First-principles data

Within GGA-PBEsol, Ta$_{5}$Ti$_{3}$C$_{4}$ (P3m1) (ε_[0001] = -0.5%, uniaxial) is found to have a strain-induced change in total energy of 0.452 meV atom⁻¹ and a uniaxial stress (tension positive) of -1.818 GPa.
Within r²SCAN, LaBa$_{2}$SbO$_{6}$ (R$\bar{3}$) (+0.75% shear, axes [1$\bar{1}$00] and [11$\bar{2}$0]) is found to have a strain-induced change in total energy of 0.104 meV atom⁻¹ and a shearing stress of 0.332 GPa.